capacitor at V = 0 (film: wurtzite Zn<sub>0.67</sub>Mg<sub>0.33</sub>O (0001), both electrodes: ZrN (111) with Zr termination), 8 cation planes thick, ordered alloy with zigzag chains of the rarer cation, rock-salt ZrN strained to fit the film, single domain by RPBE on r2SCAN+rVV10 geometries (remark: the same calculation in r2SCAN+rVV10 missed its lab check; an interface reacted; carriers spilled into the film in r2SCAN+rVV10, so barriers and fields reflect a pinned band edge, not the interface; includes any change in the interface's bonding) => electron barrier with polarization pointing away from the electrode minus that with it pointing toward the electrode 0.67 eV
(0001)-oriented wurtzite-type Al<sub>0.86</sub>Sc<sub>0.14</sub>N between N-terminated WN(0001) electrodes at zero bias, 8 cation planes thick, ordered alloy with zigzag chains of the rarer cation, NiAs-type WN strained to fit the film, abrupt single-domain model by RPBE on r2SCAN+rVV10 geometries (remark: the same calculation in r2SCAN+rVV10 missed its lab check; an electrode reconstructed; includes any change in the interface's bonding) => electron barrier with polarization pointing away from the electrode minus that with it pointing toward the electrode -0.28 eV
(001)-oriented polar orthorhombic ZrO<sub>2</sub> (space group Pca2_1) between short-circuited (110)-oriented tungsten electrodes, 8 cation planes thick, bcc W strained to fit the film, abrupt single-domain model, polarization counted from cubic fluorite, with 1/2 O removed and 1/2 F added for each outermost cation at its top interface, at the top electrode by PBEsol with a finer k-mesh on r2SCAN+rVV10 geometries (remark: the same calculation in r2SCAN+rVV10 missed its lab check; includes any change in the interface's bonding) => electron barrier with polarization pointing away from the electrode minus that with it pointing toward the electrode -0.11 eV
ferroelectric orthorhombic (Pca2_1) ZrO<sub>2</sub> (001) film sandwiched between short-circuited NiO<sub>2</sub>-terminated LaNiO<sub>3</sub>(001) electrodes, 8 cation planes thick, cubic perovskite LaNiO3 strained to fit the film, abrupt single-domain model, polarization counted from cubic fluorite by PBEsol with a finer k-mesh on r2SCAN+rVV10 geometries (remark: the same calculation in r2SCAN+rVV10 missed its lab check; the electrode is strained by up to 5.7%; an electrode reconstructed; sensitive to spin; carriers spilled into the film in r2SCAN+rVV10, so barriers and fields reflect a pinned band edge, not the interface; includes any change in the interface's bonding) => electron barrier with polarization pointing away from the electrode minus that with it pointing toward the electrode -0.02 eV
short-circuited Pt(001)/BaTiO<sub>3</sub>(001)/Pt(001) capacitor with a tetragonal P4mm film, 17 cation planes thick, ending in BaO, at -3% biaxial strain, fcc Pt strained to fit the film, abrupt single-domain model by TASK on r2SCAN+rVV10 geometries (remark: the same calculation in r2SCAN+rVV10 missed its lab check; includes any change in the interface's bonding) => electron barrier with polarization pointing away from the electrode minus that with it pointing toward the electrode -0.29 eV
(001)-oriented polar orthorhombic HfO<sub>2</sub> (space group Pca2_1) between short-circuited (110)-oriented tungsten electrodes, 8 cation planes thick, bcc W strained to fit the film, abrupt single-domain model, polarization counted from cubic fluorite, with 1/2 O removed and 1/2 N added for each outermost cation at its top interface, at the bottom electrode by r2SCAN+rVV10 (remark: this method missed its lab check; includes any change in the interface's bonding) => electron barrier with polarization pointing away from the electrode minus that with it pointing toward the electrode -0.63 eV, eff. screening length -0.050 Å
wurtzite Al<sub>0.67</sub>Sc<sub>0.33</sub>N(0001) capacitor with Co(0001) electrodes under short-circuit boundary conditions, 8 cation planes thick, ordered alloy with zigzag chains of the rarer cation, hcp Co strained to fit the film, abrupt single-domain model by r2SCAN+rVV10 (remark: this method missed its lab check; an electrode reconstructed; includes any change in the interface's bonding) => electron barrier with polarization pointing away from the electrode minus that with it pointing toward the electrode -0.12 eV, eff. screening length -0.005 Å
polar o-phase (Pca21) Hf<sub>0.5</sub>Zr<sub>0.5</sub>O<sub>2</sub>(001) with RuAl(110) top and bottom contacts shorted together, 8 cation planes thick, ordered alloy, CsCl-type RuAl strained to fit the film, abrupt single-domain model, polarization counted from cubic fluorite, with 1/2 O added for each outermost cation at its top interface, at the bottom electrode by PBEsol with a finer k-mesh on r2SCAN+rVV10 geometries (remark: the same calculation in r2SCAN+rVV10 missed its lab check; includes any change in the interface's bonding) => electron barrier with polarization pointing away from the electrode minus that with it pointing toward the electrode -0.07 eV
orthorhombic (Pca2_1) HfO<sub>2</sub>(001) ferroelectric capacitor with Ti-terminated TiN(111) electrodes at zero bias, 8 cation planes thick, rock-salt TiN strained to fit the film, abrupt single-domain model, polarization counted from cubic fluorite, with 1 O removed for each outermost cation at its top interface, at the top electrode by spin-polarized r2SCAN+rVV10 on geometries relaxed without spin (remark: the same calculation in r2SCAN+rVV10 missed its lab check; electrons in the film probably pin an interface's barrier; includes any change in the interface's bonding) => electron barrier with polarization pointing away from the electrode minus that with it pointing toward the electrode 1.11 eV
(0001)-oriented wurtzite AlN between shorted (111)-oriented platinum electrodes, 8 cation planes thick, fcc Pt strained to fit the film, abrupt single-domain model, with 1/3 N added for each outermost cation at its top interface, at the bottom electrode by r2SCAN+rVV10 (remark: this method missed its lab check; an electrode reconstructed; includes any change in the interface's bonding) => electron barrier with polarization pointing away from the electrode minus that with it pointing toward the electrode -0.04 eV, eff. screening length -0.001 Å
(001)-oriented polar orthorhombic Hf<sub>0.5</sub>Zr<sub>0.5</sub>O<sub>2</sub> (space group Pca2_1) between short-circuited (110)-oriented molybdenum electrodes, 8 cation planes thick, ordered alloy, bcc Mo strained to fit the film, abrupt single-domain model, polarization counted from cubic fluorite, with 1/2 H added for each outermost cation at its top interface, at the bottom electrode by r2SCAN+rVV10 (remark: this method missed its lab check; includes any change in the interface's bonding) => electron barrier with polarization pointing away from the electrode minus that with it pointing toward the electrode 0.13 eV, eff. screening length 0.011 Å
(001)-oriented polar orthorhombic Hf<sub>0.5</sub>Zr<sub>0.5</sub>O<sub>2</sub> (space group Pca2_1) between short-circuited (110)-oriented tungsten electrodes, 8 cation planes thick, ordered alloy, bcc W strained to fit the film, abrupt single-domain model, polarization counted from cubic fluorite, with 1/2 O removed and 1/2 N added for each outermost cation at its top interface, at the bottom electrode by PBEsol on r2SCAN+rVV10 geometries (remark: the same calculation in r2SCAN+rVV10 missed its lab check; includes any change in the interface's bonding) => electron barrier with polarization pointing away from the electrode minus that with it pointing toward the electrode -0.52 eV
orthorhombic (Pca2_1) ZrO<sub>2</sub>(001) ferroelectric capacitor with N-terminated TiN(111) electrodes at zero bias, 8 cation planes thick, rock-salt TiN strained to fit the film, abrupt single-domain model, polarization counted from cubic fluorite by r2SCAN+rVV10 (remark: this method missed its lab check; an electrode reconstructed; includes any change in the interface's bonding) => electron barrier with polarization pointing away from the electrode minus that with it pointing toward the electrode -1.59 eV, eff. screening length -0.093 Å
short-circuited Pt(001)/PbTiO<sub>3</sub>(001)/Pt(001) capacitor with a tetragonal P4mm film, 17 cation planes thick, ending in PbO, fcc Pt strained to fit the film, abrupt single-domain model, with Ba in place of all the outermost cations at its top interface, at the bottom electrode by RPBE on r2SCAN+rVV10 geometries (remark: the same calculation in r2SCAN+rVV10 missed its lab check; carriers spilled into the film in r2SCAN+rVV10, so barriers and fields reflect a pinned band edge, not the interface; includes any change in the interface's bonding) => electron barrier with polarization pointing away from the electrode minus that with it pointing toward the electrode 0.24 eV
orthorhombic (Pca2_1) Hf<sub>0.5</sub>Zr<sub>0.5</sub>O<sub>2</sub>(001) ferroelectric capacitor with Ti-terminated TiN(111) electrodes at zero bias, 8 cation planes thick, ordered alloy, rock-salt TiN strained to fit the film, abrupt single-domain model, polarization counted from cubic fluorite, with 1/2 O removed and 1/2 F added for each outermost cation at its top interface, at the top electrode by r2SCAN+rVV10 (remark: this method missed its lab check; includes any change in the interface's bonding) => electron barrier with polarization pointing away from the electrode minus that with it pointing toward the electrode 0.15 eV, eff. screening length 0.013 Å